Computed values

Task: estimate the HSE06 on r2SCAN+rVV10 geometries result for ZnO in the NaCl (B1) structure with 4.17% cerium on the metal sites and compensating metal vacancies on 4.17% of them (fully relaxed Zn$_{44}$Ce$_2$O$_{48}$ supercell, one special quasi-random structure) (remark: not checked against measurements).
Answer: VBM relative to wurtzite, aligned at the anions 0.10 eV and E$_{CBM}$ − E$_{CBM}$(wurtzite), aligned at the anions 0.28 eV

Task: estimate the HSE result for a Mo dopant on a Ti site in rhombohedral BaTiO$_3$.
Answer: zero-phonon transition energy for hole capture by the q = +1 defect 2.60 eV, lattice reorganization energy λ (h⁺ capture, initial q = +1) 1.09 eV, mean phonon energy of the q → q + 1 hole-capture transition with q = +1 78 meV, lower bound on the electron–phonon coupling strength (Huang–Rhys S) for hole capture at defect charge +1 14.0, ΔE$_b$ (classical, nonradiative hole capture, q = +1) 0.52 eV and E$_{em}$ (radiative h⁺ capture, initial charge +1) 1.51 eV

Task: estimate the LDA result for a perovskite (SrZrO$_3$)_8 cell with 1 O missing and Ga occupying 2 of the Zr positions (lowest-energy configuration found, zero stress, Amm2, pseudocubic axes a ≤ b ≤ c) (remark: not checked against measurements; the cell is polar, so this may be a frozen ferroelectric's response; its symmetry isn't settled; includes local shifts around the defects).
Answer: polarization estimated from nominal ionic charges 1.1 μC cm⁻²

Q: What does r2SCAN on r2SCAN+rVV10 geometries give for a Si atom (in C8H20N2Si; bonded to 2 N, and to 2 Ir of the surface) of reacted SiH2(NHtBu)2 (split into C8H20N2Si (on Ir) and 2 × H (on Ir)) on bare Ir(111) surface (θ = 0.63 nm⁻²) (remark: other products may be lower)?
A: The Si Bader charge (ground state) is 2.43 e, the Q$_{Bader}$ of Si (final state, incl. core-hole charge) is 1.46 e and the extra electrons in the adsorbate's Bader volumes with the core hole relative to the ground state (overestimate of charge transfer) is 1.70.

Q: What does harmonic transition-state theory on r2SCAN+rVV10//rev-vdW-DF2 give for the reaction Rh(MeCp)(chd)* → Rh(cyclo[C(CH2)CHCHCHCH])(chd)* + H* on Rh(111) precovered with 1.3 (MeCp) per nm² (1.57 nm² cell, chd: 1,3-cyclohexadiene) (remark: the same calculation in rev-vdW-DF2 missed its lab check on clean surfaces' barriers; the slab's lower magnetic state isn't used; may be too fast, as any rise to the separated fragments isn't counted)?
A: The log10(k$_1$/s⁻¹), forward step, T = 200 °C is 10.2, the log10(k$_1$/s⁻¹), forward step, T = 300 °C is 10.6 and the log10(k$_1$/s⁻¹), forward step, T = 400 °C is 10.9.

Task: estimate the harmonic transition-state theory on RPBE//rev-vdW-DF2 result for the reaction Ru(cymene)(tmm)* → Ru(cyclo[C(CH(CH3)2)CHCHC(CH2)CHCH])(tmm)* + H* on Ru(0001) precovered with 7.5 NH per nm² (1.59 nm² cell, cymene: p-cymene, tmm: trimethylenemethane) (remark: the layer has a lower arrangement that the search missed; may be too fast, as any rise to the separated fragments isn't counted; the reactant is unbound in this method, so this means little).
Answer: log10(k$_1$/s⁻¹), forward step, T = 200 °C -13.0, log10(k$_1$/s⁻¹), forward step, T = 300 °C -8.6 and log10(k$_1$/s⁻¹), forward step, T = 400 °C -5.5

Q: What does GGA-PBEsol give for the band of the C-H stretch of CH2 bonded to C and three Mo (the lower in wavenumber of 2 such; one mode per cell) at the reacting site after the step Et* → CH2=CH2* + H* (earlier: Et is adsorbed alone) on pristine Mo(110) (A$_{cell}$ = 1.1 nm²) (remark: not checked against measurements; the product may have lower forms)?
A: The integrated IR absorption intensity per cell, polarised along the surface normal is 0.6 km/mol.

Q: What does r2SCAN-D4/SMD//B3LYP-D4 give for the aqueous cleavage of the In-O bond of In(OH)F(H2O)-OIn(OH)2(H2O) (a cluster model of In2O3) by water (3 further explicit waters, in pure water, hydrolysis) (remark: this method missed its lab check; the metal has fewer neighbors than in many solids, so may react far more easily than its film; the metal may hold too few waters; ωB97M-V's barriers on metals are below measured ones; forms with a further bridge, which can be much lower, were left out)?
A: The free energy of activation ΔG$_{act}$ (25 °C, max. rise from reactants or any prior minimum) is 33.1 kJ/mol and the log10(k$_{Eyring}$/s⁻¹) per bond at 25 °C in pure water is 7.0.

Task: estimate the RPBE//r2SCAN+rVV10 result for the reaction NH3(g) + C2H5* → NH2* + C2H6(g) (exchange with a surface group; the molecule's H atom bonds to the surface group's C atom, and the rest of the molecule stays on the surface) at a surface Al atom on (11-20) surface of AlN, otherwise clean (next to one H-capped N atom, supercell area 1.07 nm²) (remark: not checked against measurements).
Answer: activation energy from the adsorbed state 1.31 eV and TS energy relative to isolated reactants 0.16 eV

Task: estimate the HSE06-D3//r2SCAN+rVV10 result for SiHCl$_3$ on unpassivated InP(110) (undissociated, 0.68 molecules/nm²) (remark: the same calculation in r2SCAN+rVV10 missed its lab check; at best metastable, as a reacted form is lower in r2SCAN+rVV10).
Answer: E$_{ad}$ (negative values indicate attraction to the surface) -0.82 eV

Task: estimate the HSE06 on r2SCAN+rVV10 geometries result for W-doped 2H-MoSe$_2$ (P63/mmc) with 4.17% of Mo sites substituted (6.7×10²⁰ cm⁻³) (layered bulk, neutral dopants in a periodic supercell, undoped r2SCAN+rVV10 lattice parameters, without SOC) (remark: this method missed its lab check).
Answer: calculated doping-induced change in the separation of the host-like conduction and valence band edges 0.004 eV

Task: estimate the r2SCAN+rVV10//rev-vdW-DF2 result for dissociation of adsorbed cyclo[C(CH$_2$CH$_3$)(SiH$_3$)CHCHCHCH] into cyclo[C(CH$_2$CH$_3$)(SiH$_2$)CHCHCHCH]* and H* on Co/Si-terminated CoSi$_2$(110) (remark: not checked against measurements).
Answer: surface reaction energy ΔE, each adsorbate in its own cell -0.68 eV

Q: What does LAK on r2SCAN geometries give for cubic BN (F-43m) with Ge on 1.56% of the N sites (1.3×10²¹ cm⁻³) (periodic array of neutral dopants, at the undoped r2SCAN lattice, site symmetry 3m, no spin-orbit coupling) (remark: not checked against measurements; another form is close in energy, and other methods may prefer it; other states lie between the host-like edges)?
A: The calculated doping-induced change in the separation of the host-like conduction and valence band edges is 0.175 eV.

Task: estimate the LAK ΔSCF on r2SCAN geometries result for an O atom (bonded to 3 Mo at 2.07 to 2.18 Å; 3.3 Å from the defect's centre; 1.3 Å outside the electrode's outer plane) at Ti on Al's site (2.3 Å into the amorphous Al2O3 from the electrode's outer plane) in a stack of amorphous Al$_2$O$_3$ capacitor with Mo(110) electrodes and 6.2 excess O atoms per nm² (remark: atoms' shifts narrowly missed their lab check; one small model of the interface; the stack has a lower, rebuilt form; includes a wider rearrangement of the stack; atoms move off their sites; the shift's zero is unsure by a few tenths of an eV).
Answer: O 1s CLS vs. the mean BE 3–5.5 Å from the metal in defect-free a-Al$_2$O$_3$ -1.77 eV

Q: What does rev-vdW-DF2 give for the overall reaction MoI$_4$(g) + 4 SiH$_3$N(CH$_3$)$_2$(g) = MoSi$_2$(s) + 4 CH$_3$NCH$_2$(g) + 2 SiI$_2$(g) + 8 H$_2$(g) (remark: this method missed its lab check, putting depositions too far uphill)?
A: The electronic reaction energy ΔE$_r$ is 4.90 eV, the Gibbs free energy of reaction at 200 °C and 1 bar partial pressure of each gas is -1.46 eV, the Gibbs free energy of reaction at 300 °C and 1 bar partial pressure of each gas is -2.57 eV and the Gibbs free energy of reaction at 400 °C and 1 bar partial pressure of each gas is -3.70 eV.

Task: estimate the HSE result for a Mo dopant on a Si site in 3C-SiC (3C polytype, charge +1, spin 1/2, about D2d symmetry, nucleus: C with 3 Si at 1.89 to 1.91 Å and 1 Mo at 1.98 Å, 1.98 Å from the atom with the most spin, mean of 4 alike).
Answer: smallest-magnitude principal component of the carbon-13 HFC tensor -10.8 MHz, A(¹³C) principal value (second largest in magnitude) -15.0 MHz, largest-magnitude principal value of the ¹³C hyperfine tensor -17.7 MHz and core spin-polarisation contribution to the ¹³C Fermi contact term 1.48 MHz